First-principles data

## bare zinc-blende ZnS(110), recoil ejection of S from the surface, kick along the outward normal to the S atom, which has 4 S-Zn bonds to the surface and lies 2.05 Å below the highest atom, 1.22 nm² cell at 0 K, one trajectory after a recoil of 10.14 eV
r2SCAN molecular dynamics results
E⊥(S) at t = 72.05 fs: 1.84 eV
E⊥(S) at t = 85.91 fs: 1.62 eV
E⊥(S) at t = 103.64 fs: 1.38 eV
E⊥(S) at t = 122.66 fs: 1.16 eV
E⊥(S) at t = 139.52 fs: 1.01 eV
E⊥(S) at t = 160.83 fs: 0.88 eV